DFT results

When the initial uptake of tricarbonyl(trimethylenemethane)ruthenium after the inhibitor CF3COOH (100 Pa; a full layer wherever it stays) on bare Ru(0001) versus amorphous SiO2 with 4.1 OH per nm² (precursor at 10 Pa) is calculated with transition-state theory on optB88-vdW//r2SCAN+rVV10 (no better than guessing on published processes) (remark: r2SCAN+rVV10 missed its lab check on sticking probabilities; first steps on ideal surfaces, not a film's selectivity; one patch of a glass that a learned potential made; the reference surface relaxed to a lower form; the slab has a lower form; this approach missed its lab check on selectivity), the log10 of the uptake rate ratio of Ru(0001) to SiO2 at 150 °C is -31.3.